First-principles data

When a free-standing rock-salt (Fm-3m) MgO(210) slab with 16 cation layers (2×1 supercell, 4 H2O adsorbed on each surface per 39 Å² cell) is calculated with r2SCAN+rVV10 (remark: not checked against measurements), the energy relative to the bulk rock salt (Fm-3m) phase and free H2O at 0 K is -94.2 meV per cation.